Computed values

Co2PdPt in P21/m | GGA-PBEsol | ⟨d_NN⟩ (Pt site, 12-fold coordination): 2.652 Å
PtAl3 intermetallic in #12 | GGA-PBE | ⟨d_NN⟩ (Pt site, 12-fold coordination): 2.807 Å
PtAg intermetallic in #6 | GGA-PBEsol | ⟨d_NN⟩ (Pt site, 12-fold coordination): 2.803 Å
CoPtNi2 intermetallic in #12 | GGA-PBE | ⟨d_NN⟩ (Pt site, 12-fold coordination): 2.604 Å
Co10Pt5Ni intermetallic in #6 | GGA-PBEsol | ⟨d_NN⟩ (Pt site, 12-fold coordination): 2.606 Å
Nb3W3Co6Pt in Cm | GGA-PBEsol | ⟨d_NN⟩ (Pt site, 12-fold coordination): 2.636 Å